- 2H-MoSe<sub>2</sub>, I on the Se site (I<sub>Se</sub>): hybrid DFT (HSE06) nearest-neighbor I-Mo distance (charge state 0) 2.71 Å, iodine displacement from the lattice site in the 0 charge state 0.26 Å, nearest-neighbor I-Mo distance (charge state -1) 2.82 Å, iodine displacement from the lattice site in the -1 charge state 0.31 Å